Simulation summary

compound & space group & theory & transverse sound velocity v$_t$ of the polycrystalline aggregate [km s⁻¹] & Θ$_D$ (elastic) [K] \\
\hline
Zn8Se3STe4 & I-4m2 & PET-OMAD-S (machine-learned potential) & 2.172 & 248.1 \\
ordered AlAs$_{0.75}$P$_{0.25}$ & No. 221 & PBEsol & 2.729 & 351.1 \\
HfTiZr3N5 & Imm2 & PET-OMat-S (machine-learned potential) & 4.047 & 592.4 \\
ZrSc3B2C4 & Amm2 & PET-OMAD-S (machine-learned potential) & 4.210 & 618.9 \\
GaFe3O6 & R3 & PET-OMat-S (machine-learned potential) & 3.972 & 604.3 \\
ordered LiSe$_{0.75}$S$_{0.25}$ & No. 156 & PET-OMat-S (machine-learned potential) & 2.054 & 257.9 \\
ordered CdSe$_{0.25}$S$_{0.75}$ & No. 215 & PBEsol & 1.825 & 207.7 \\
Ta$_5$NbCN$_2$ & No. 1 & MACE-MPA-0 (machine-learned potential) & 2.795 & 389.5 \\
Mg$_2$CdZn$_3$O$_6$ & No. 157 & r²SCAN+D3(BJ)-ATM & 2.782 & 403.9 \\
ordered Hf$_{0.25}$Zr$_{0.75}$N & No. 221 & SevenNet-l3i5 (machine-learned potential) & 3.736 & 540.2 \\
Zr$_3$ScB$_2$C$_4$ & No. 38 & PET-OMAD-S (machine-learned potential) & 4.156 & 608.2 \\
B$_4$As$_3$N & No. 215 & GFN1-xTB (tight binding) & 5.350 & 782.9 \\
ordered Si$_{0.25}$Ge$_{0.75}$C & No. 215 & CHGNet 0.3.0 (machine-learned potential) & 2.615 & 390.1 \\
ordered HgSe$_{0.25}$Te$_{0.25}$S$_{0.5}$ & No. 25 & Stillinger-Weber (force field) & 1.539 & 170.0 \\
ordered Mg$_2$Si$_{0.75}$Ge$_{0.25}$ & No. 221 & PBE & 4.369 & 515.0 \\
GaAlSeS2 & Cm & PET-OMAD-S (machine-learned potential) & 2.791 & 343.3 \\
CdZn$_2$SSe$_2$ & No. 8 & PBE & 2.189 & 252.4 \\
ordered Mg$_{1.5}$Zn$_{0.5}$SnO$_4$ & No. 166 & PBE & 3.474 & 509.0 \\
Al2GaInSiO8 & Cm, monoclinic & SevenNet-0 (machine-learned potential) & 3.850 & 580.1 \\
Mg$_3$Cd$_3$Se$_5$S & No. 157 & MACE-MPA-0 (machine-learned potential) & 1.939 & 213.2 \\
ordered Al$_{0.5}$In$_{0.5}$GaZnO$_4$ & No. 12 & r²SCAN+D4 & 3.770 & 571.1 \\
Ga5AlP3As3 & Pm & PBEsol & 3.233 & 384.9 \\
ordered In$_{0.5}$Ga$_{0.25}$Al$_{0.25}$As$_{0.75}$P$_{0.25}$ & No. 8 & PET-OMAD-S (machine-learned potential) & 2.490 & 284.0 \\
ordered GaAs$_{0.25}$P$_{0.75}$ & No. 215 & PBEsol & 3.362 & 404.4 \\